Calculated properties

[transition-state theory on HSE06-D3(BJ)//r2SCAN+rVV10] hydroxylated α-cristobalite SiO2(101) (single silanols, 4.9 OH/nm²), reaction O-SiH2(NHtBu)* + NH3 → O-SiH(NH2)(NHtBu)* + H2 (co-reactant's ligand exchange; following O-H* + SiH2(NHtBu)2 → O-SiH2(NHtBu)* + tBuNH2; the grafted Si is bonded to one O of the surface), 1.63 nm² surface cell (remark: r2SCAN+rVV10 missed its lab check on barriers; a higher saddle may lie on the way): decadic logarithm of the rate of passage over the barrier (s⁻¹ per empty site) starting from gas at 1 Torr and 100 °C = -11.3, decadic logarithm of the rate of passage over the barrier (s⁻¹ per empty site) starting from gas at 1 Torr and 200 °C = -8.8, decadic logarithm of the rate of passage over the barrier (s⁻¹ per empty site) starting from gas at 1 Torr and 300 °C = -7.1, decadic logarithm of the rate of passage over the barrier (s⁻¹ per empty site) starting from gas at 1 Torr and 400 °C = -5.9, base-10 logarithm of the forward reaction rate constant (s⁻¹) from the adsorbed complex at 100 °C = -9.4, base-10 logarithm of the forward reaction rate constant (s⁻¹) from the adsorbed complex at 200 °C = -5.1